formula  symmetry  functional  result
Ca2 Ge1 Pt1  Amm2, orthorhombic  r2SCAN  maximum ρλ over the transport axes 64.9 ×10⁻¹⁶ Ω m²
In2 Pd1 Sc1  I4/mmm, tetragonal  r2SCAN  shortest Pd–In distance 2.77 angstrom; shortest Sc–Pd distance 2.88 angstrom; shortest Sc–In distance 3.13 angstrom
Cl4 Cr1 V1  C2/c, monoclinic  r²SCAN+U  electron effective mass along b 1.9 m_e; electron mass parallel to the a-axis 2.0 m_e; conduction-band effective mass normal to the (001) plane 18 m_e
Rb3NaMn2Cl8  P-3m1  r²SCAN+U+rVV10  heat of formation -1.94 eV atom⁻¹
Ca3 Fe4 P4  I-43m, cubic  r2SCAN  largest magnetic moment from the spin density integrated over an atomic sphere 2.28 μB; energy of the most stable non-altermagnetic spin configuration with respect to the most stable altermagnetic one -154 meV per magnetic atom
Mg1 Rh1 Sr2 Zn6  R-3m, rhombohedral  r2SCAN  width of the hyperbolic region 0.00 eV; mean imaginary dielectric constant ε₂ due to interband transitions at wavelengths of 800 to 2500 nm 51
Ag1 Co1 O8 S2  P-1, triclinic  r²SCAN+U  electron effective mass at 13° from the b axis 24 m_e
C$_{10}$H$_{14}$Cl$_{3}$NO$_{5}$  P2$_{1}$, monoclinic  r²SCAN+rVV10  atomic volume 10.0 A^3/atom
Al1 Cu1 Zn4  Fmmm, orthorhombic  r2SCAN  interband part of Im ε(ω) at a photon energy of 3 eV 12; interband part of Im ε(ω) at a photon energy of 5 eV 3.7
LaNiCuGaSn  P4/nmm  r2SCAN  atomic volume 19.4 A^3/atom
Gd2 O7 V2  Fd-3m, cubic  r²SCAN+U  conduction-band effective mass 0.61 m_e
Cs2 O4 Si1 Zn1  Cmc2$_{1}$, orthorhombic  r2SCAN  energy above the convex hull 0.0 meV atom⁻¹; atomization energy per atom 4.66 eV atom⁻¹; ρ 4.75 g/cm3
Ba1 Ge1 Si1  Pmmm, orthorhombic  r2SCAN  mean imaginary dielectric constant ε₂ due to interband transitions at wavelengths of 800 to 2500 nm 12
Br8 Ge1 Rb6  R-3, rhombohedral  r²SCAN+rVV10  mean Rb Bader volume 28.2 Å^3; mean Ge Bader volume 18.1 Å^3; mean Br Bader volume 41.9 Å^3
Hf1 Mo1 V1  Imma, orthorhombic  r2SCAN  ε′(633 nm) 2.1; absorptive part ε$_{2}$ of the complex permittivity for 633 nm light 37
MnAu6Al  I4/mmm  r2SCAN  Mn-3d N(E$_{F}$) per eV per Mn atom 0.31; Au-5d N(E$_{F}$) per eV per Au atom 0.071; Al-3p N(E$_{F}$) per eV per Al atom 0.36